We ran r2SCAN meta-GGA on Ni35IrTe24 [Pm, monoclinic] (remark: the magnetic order is undecided) and found that its total magnetic moment per atom is 0.0 μB/atom.
We ran r2SCAN meta-GGA on ZrTiRh [Amm2, orthorhombic] and found that its total magnetic moment per atom is 0.0 μB/atom.
We ran r2SCAN meta-GGA on Bi2ScZr4N4 [P-3m1, trigonal] and found that its total magnetic moment per atom is 0.0 μB/atom.
When V4RuPt7 [Cmm2] is calculated with DFT-LDA, the total magnetic moment per atom is 0.0 μB/atom.
We ran r2SCAN meta-GGA on Mg3B2N4 [Ccce, orthorhombic] and found that its total magnetic moment per atom is 0.0 μB/atom.
When PtS2 [R-3m, rhombohedral] is calculated with HSE06+D3, the total magnetic moment per atom is 0.0 μB/atom.
When KSbTe2 [R-3m] is calculated with r2SCAN meta-GGA, the total magnetic moment per atom is 0.0 μB/atom.
We ran r2SCAN+rVV10 on ZnBeS2 [I-42d, tetragonal] and found that its total magnetic moment per atom is 0.0 μB/atom.
When CuSi [Cmcm, orthorhombic] is calculated with r2SCAN meta-GGA, the total magnetic moment per atom is 0.0 μB/atom.
When Ba2Bi12Te21 [R-3, rhombohedral] is calculated with r2SCAN+rVV10, the total magnetic moment per atom is 0.0 μB/atom.
We ran r2SCAN+U+rVV10 on Tl3V5O14 [P31m] and found that its total magnetic moment per atom is 0.0 μB/atom.
We ran r2SCAN+rVV10 on Sc9Sn2N8 [P-3m1, trigonal] and found that its total magnetic moment per atom is 0.0 μB/atom.
When Mg2Ga3IrO8 [R-3m, rhombohedral] is calculated with r2SCAN meta-GGA, the total magnetic moment per atom is 0.0 μB/atom.
We ran r2SCAN+rVV10 on Sr8O7 [Fm-3m, cubic] and found that its total magnetic moment per atom is 0.0 μB/atom.
We ran r2SCAN meta-GGA on SrSnN2 [P4/nmm, tetragonal] and found that its total magnetic moment per atom is 0.0 μB/atom.
When Hf2W3N6 [P63/mcm] is calculated with r2SCAN meta-GGA, the total magnetic moment per atom is 0.0 μB/atom.
We ran r2SCAN+D4 on NiTeSe [Pmn2_1, orthorhombic] and found that its total magnetic moment per atom is 0.0 μB/atom.
We ran r2SCAN meta-GGA on CsNaSi6As6 [P2_1/m, monoclinic] and found that its total magnetic moment per atom is 0.0 μB/atom.
When Nb4MoO13 [Pm, monoclinic] is calculated with r2SCAN meta-GGA, the total magnetic moment per atom is 0.0 μB/atom.
When MnSiTe3 [C2/m, monoclinic] is calculated with r2SCAN meta-GGA, the total magnetic moment per atom is 0.8 μB/atom.
We ran r2SCAN+rVV10 on Be3Ge2SiAs6 [I-42d, tetragonal] and found that its total magnetic moment per atom is 0.0 μB/atom.
When Mg3Zn8InTe12 [P1, triclinic] is calculated with HSEsol, the total magnetic moment per atom is 0.0 μB/atom.
When MnW17S36 [Amm2] is calculated with r2SCAN+rVV10 (remark: the magnetic order is undecided), the total magnetic moment per atom is 0.0 μB/atom.
When MgTaN2 [R-3m] is calculated with r2SCAN meta-GGA, the total magnetic moment per atom is 0.0 μB/atom.